GGA-PBEsol run on YRu2AsP (#107) finished: density of states within about 0.2 eV of the Fermi energy = 0.387 states/eV per atom, shear modulus (VRH average) = 87.31 GPa, VRH Young's modulus = 222.7 GPa, C11 = 308.0 GPa, C12 = 123.4 GPa, C13 = 98.83 GPa
GGA-PBEsol run on gallium bismide (GaBi) (#87) finished: density of states within about 0.2 eV of the Fermi energy = 0.479 states/eV per atom
WC run on MnIr2Al3 (P4/mmm), -3.6% biaxial strain in the (110) plane finished: density of states within about 0.2 eV of the Fermi energy = 0.424 states/eV per atom, spin polarization near the Fermi level = -67.70 %, maximum site-projected spin moment = 1.408 μ_B
SG4 run on tetragonal dimolybdenum boride finished: density of states within about 0.2 eV of the Fermi energy = 0.686 states/eV per atom
r2SCAN+rVV10 run on copper monoxide (CuO) (#64), started as Cmc21 (remark: doubtful: differences from other cells or methods may come from unequal k-meshes, smearings or other settings) finished: density of states within about 0.2 eV of the Fermi energy = 0.689 states/eV per atom, energy per atom referenced to the Cmce structure = 2.60 meV/atom
r²SCAN run on Mn3FeNi2 (#123) finished: density of states within about 0.2 eV of the Fermi energy = 0.435 states/eV per atom, spin polarization near the Fermi level = -49.74 %, maximum site-projected spin moment = 3.713 μ_B
WC run on Hf2Ti2IrCu (#123) finished: density of states within about 0.2 eV of the Fermi energy = 0.485 states/eV per atom
GGA-PBEsol run on Au3Cu4In2 (#12), on the lattice of Au3Ag4In2 finished: density of states within about 0.2 eV of the Fermi energy = 0.335 states/eV per atom
GGA-PBEsol run on CaCoSn2 (#129), at 6 GPa finished: density of states within about 0.2 eV of the Fermi energy = 0.714 states/eV per atom
GGA-PBEsol run on Mn6FeGaC2 (Fm-3m) finished: density of states within about 0.2 eV of the Fermi energy = 0.883 states/eV per atom, spin polarization near the Fermi level = 19.19 %, maximum site-projected spin moment = 3.145 μ_B
GGA-PBEsol run on Sn5Ge4Si (#8) finished: density of states within about 0.2 eV of the Fermi energy = 0.037 states/eV per atom
SCAN+rVV10 run on Zr3O (R-3c), +2.25% uniaxial strain along [11-20] finished: density of states within about 0.2 eV of the Fermi energy = 0.413 states/eV per atom
SCAN run on NiRu7 (#187), -1% biaxial strain in the (10-10) plane finished: density of states within about 0.2 eV of the Fermi energy = 1.043 states/eV per atom
GGA-PBEsol run on potassium hexachlorotantalate(IV) (K2TaCl6) (#225), -0.5% biaxial strain in the (110) plane finished: density of states within about 0.2 eV of the Fermi energy = 0.877 states/eV per atom, energy relative to the unstrained structure = 0.377 meV/atom, mean biaxial stress (tension positive) = -0.173 GPa
optB88-vdW run on Mn2FePtPd2 (#99) (remark: not the ground state) finished: density of states within about 0.2 eV of the Fermi energy = 0.625 states/eV per atom, spin polarization near the Fermi level = -50.87 %, maximum site-projected spin moment = 3.756 μ_B
HSE12 run on Fe4Pt4Ni (#139) finished: density of states within about 0.2 eV of the Fermi energy = 0.301 states/eV per atom, spin polarization near the Fermi level = -42.11 %, maximum site-projected spin moment = 3.506 μ_B
HSE run on Cd4PbTe5 (#166) (remark: doubtful) finished: density of states within about 0.2 eV of the Fermi energy = 0.159 states/eV per atom
GGA-PBEsol run on CoPdNi4 (#6) finished: density of states within about 0.2 eV of the Fermi energy = 1.345 states/eV per atom, spin polarization near the Fermi level = -75.42 %, maximum site-projected spin moment = 1.820 μ_B
N12 run on Ti3SnN (Cmcm) finished: density of states within about 0.2 eV of the Fermi energy = 0.627 states/eV per atom
DFT-LDA run on MgSe2 (#194) (remark: doubtful: the cell's symmetry or starting geometry may have kept it from a lower structure) finished: density of states within about 0.2 eV of the Fermi energy = 0.570 states/eV per atom, energy per atom referenced to the Pa-3 structure = 524.6 meV/atom
r²SCAN run on Ru2AgCu4 (#160), +0.75% biaxial strain in the (0001) plane finished: density of states within about 0.2 eV of the Fermi energy = 0.810 states/eV per atom, energy relative to the unstrained structure = 1.691 meV/atom, mean biaxial stress (tension positive) = 2.871 GPa
r2SCAN+D3(BJ) run on ErTeBr (Pmmn), on the lattice of ErSeBr finished: density of states within about 0.2 eV of the Fermi energy = 1.732 states/eV per atom, spin polarization near the Fermi level = -97.06 %, maximum site-projected spin moment = 2.902 μ_B
r2SCAN+SOC run on LuAl2 (#191) finished: density of states within about 0.2 eV of the Fermi energy = 0.339 states/eV per atom, mean Fermi speed = 6.767 10⁵ m/s
PBEsol+SOC run on CoNi5 (#189), -2% biaxial strain in the (0001) plane finished: density of states within about 0.2 eV of the Fermi energy = 1.433 states/eV per atom, maximum site-projected spin moment = 1.742 μ_B, highest atom-resolved orbital moment mL in absolute value = 0.067 μ_B